First-principles data

Formula	Space group	Functional	Bulk modulus K [GPa]
BaCr2As2	I4/mmm	r2SCAN meta-GGA	55
Hf3O	P6322	r2SCAN meta-GGA	160
Ag2Te2S5	Ima2	r2SCAN+rVV10	30
Y2MnIr3	P63/mmc	r2SCAN meta-GGA	168